First-principles data

crystal; symmetry; system; functional; remark; result
VAlSe₄; I-4, No. 82; Al(V)⁰ center, (001)-oriented, in-plane biaxial strain of +1.2%, supercell size 30 atoms; PBEsol; doubtful: the moment doesn't fit the electron count, so bands are partly filled on this k-mesh; "net spin moment of the cell 1.645 μB; largest spin moment on one atom 0.149 μB"
Cd5SSe4; Cm; Sb substituting for Cd (site 2 of 5), 1 in 15; PBEsol; doubtful: the moment doesn't fit the electron count, so bands are partly filled on this k-mesh; "net spin moment of the cell 0.556 μB; largest spin moment on one atom 0.130 μB"
GeSiO₄; C222₁, No. 20; N(O) center (site 2 of 2), 12.5% N doping; mBJ; -; "net spin moment of the cell 1 μB; largest spin moment on one atom 0.613 μB"
Sn₂CdMgO₆; R3, No. 146; V(Cd)⁰ center, 40 atoms/cell; PBE; -; "net spin moment of the cell 1.998 μB; largest spin moment on one atom 0.281 μB"
BiNbLi₂O₆; R3, No. 146; V(Li)⁰ center (site 2 of 2), 40 atoms/cell; PBEsol; -; "net spin moment of the cell 0.999 μB; largest spin moment on one atom 0.149 μB"
zincblende GeC; F-43m, No. 216; P(C) center, 1 in every 16 substituted; PBEsol; doubtful; "net spin moment of the cell 0.080 μB; largest spin moment on one atom 0.008 μB"
WMo3SSe7; P3m1; neutral Cu interstitial, 36-atom cell; PBE; doubtful; "net spin moment of the cell 0.000 μB; largest spin moment on one atom 0.000 μB"
Ca₃BN₃; P4/mmm, No. 123; Si(N) center (next to 1 B), 1 in every 12 substituted; LAK; doubtful; "net spin moment of the cell 0.194 μB; largest spin moment on one atom 0.031 μB"
Ge3Si3N8; Pm; Sb substituting for Ge (site 2 of 3), 1 in 6; PBE; -; "net spin moment of the cell 0.957 μB; largest spin moment on one atom 0.175 μB"
V₃Al₃N₈; R3, No. 146; C(N) center (next to 3 Al), 6.25% C doping; PBEsol+U; -; "net spin moment of the cell 1 μB; largest spin moment on one atom 0.319 μB"
SnSi₃C₄; P-43m, No. 215; B(C) center, 1 in every 16 substituted; r2SCAN; -; "net spin moment of the cell 0.999 μB; largest spin moment on one atom 0.211 μB"
wurtzite InN; P6₃mc, No. 186; V(In)⁰ center, 36 atoms/cell; PBEsol; -; "net spin moment of the cell 2.906 μB; largest spin moment on one atom 0.524 μB"
α-cristobalite SiO₂; -; Sb(Si) center, 25% Sb doping; AM05; -; "net spin moment of the cell 1 μB; largest spin moment on one atom 0.236 μB"
SnHfSr₂O₆; C2/m, No. 12; F(O) center (3-fold site), 4.17% F doping; r2SCAN; doubtful; "net spin moment of the cell 0.111 μB; largest spin moment on one atom 0.015 μB"
rhombohedral FeBiO₃; R3c, No. 161; Ni(Fe) center, 1 in every 6 substituted; optB88-vdW; -; "net spin moment of the cell 2 μB; largest spin moment on one atom 3.568 μB"
Al₃GaInN₅; R3m, No. 160; Pb(In) center, 1 in every 4 substituted; r2SCAN+rVV10; -; "net spin moment of the cell 0.969 μB; largest spin moment on one atom 0.276 μB"
BiSbSe3; -; neutral Bi vacancy in a sheet, 20-atom cell; LDA; doubtful: the moment doesn't fit the electron count, so bands are partly filled on this k-mesh; "net spin moment of the cell 0.776 μB; largest spin moment on one atom 0.184 μB"
A-type La₂O₃; -; Cuᵢ⁰ center, (0001)-oriented, in-plane biaxial strain of +2%, supercell size 30 atoms; HSE06; doubtful; net spin moment of the cell 1 μB
Si₃GeO₈; P1, No. 1; Ga(Si) center (site 1 of 3), 1 in every 6 substituted; BLYP+D3(BJ); -; "net spin moment of the cell 1 μB; largest spin moment on one atom 0.225 μB"
MoWS₃Se; P3m1, No. 156; S(Mo)⁰ center, 24 atoms/cell; PBEsol; -; "net spin moment of the cell 0.000 μB; largest spin moment on one atom 0.000 μB"
AuCrV2O7; C2; neutral O vacancy (next to 1 Au, 1 Cr and 1 V), 33-atom cell; LDA; -; "net spin moment of the cell 9 μB; largest spin moment on one atom 2.467 μB"
PbFCl-type CaFBr; -; V(Br)⁰ center, 24 atoms/cell; LDA; -; "net spin moment of the cell 0.995 μB; largest spin moment on one atom 0.071 μB"
La4Ti3O12; R-3; neutral La vacancy (6-fold site), 38-atom cell; PBE; -; "net spin moment of the cell 3 μB; largest spin moment on one atom 0.445 μB"
InAlN2; Cm; neutral In vacancy (site 1 of 3), 36-atom cell; PBE+D3(BJ); -; "net spin moment of the cell 3 μB; largest spin moment on one atom 0.725 μB"
SnBaF₄; P4/nmm, No. 129; Ga(Sn) center, 1 in every 4 substituted; PBE+D3; -; "net spin moment of the cell 0.998 μB; largest spin moment on one atom 0.403 μB"
SiGe₅N₈; Pm, No. 6; V(N)⁰ center (site 3 of 8), 28 atoms/cell; PBEsol; doubtful; "net spin moment of the cell 0.374 μB; largest spin moment on one atom 0.053 μB"
MgO; Fm-3m; neutral Mg vacancy, 32-atom cell; AM05; doubtful: the moment doesn't fit the electron count, so bands are partly filled on this k-mesh; "net spin moment of the cell 1.841 μB; largest spin moment on one atom 0.179 μB"
Ga₃As₂Sb; Imm2, No. 44; Fe(Ga) center (next to 2 As and 2 Sb), 16.7% Fe doping; PBEsol; doubtful: the moment doesn't fit the electron count, so bands are partly filled on this k-mesh; "net spin moment of the cell 2.711 μB; largest spin moment on one atom 2.296 μB"
Cd₂Li₄SiGeO₈; Pm, No. 6; V(Li)⁰ center (site 1 of 2), 32 atoms/cell; r2SCAN+D3(BJ)-ATM; -; "net spin moment of the cell 1 μB; largest spin moment on one atom 0.188 μB"
Ga₄TeSSe₂; P3m1, No. 156; Br(S) center, 1 in every 4 substituted; PBE+D3(BJ); doubtful; "net spin moment of the cell 0.115 μB; largest spin moment on one atom 0.006 μB"
InScN₂; R-3m, No. 166; Ge(N) center, biaxial ε_∥ = +1.2% in (0001) ({111} in cubic indices), 1/14 substitution; LDA; doubtful; "net spin moment of the cell 0.008 μB; largest spin moment on one atom 0.001 μB"
Cs₂ClBr; P4/mmm, No. 123; S(Cl) center, 1 in every 8 substituted; PBEsol; -; "net spin moment of the cell 0.997 μB; largest spin moment on one atom 0.478 μB"